Calculated properties

La2Sc3In2N7 (R3m, no. 160); PBEsol (remark: doubtful); static permittivity: 93